formula	symmetry	system	functional	ionization energy [eV]
CuCrAs2S6	C2	(001) surface	r2SCAN+rVV10	5.7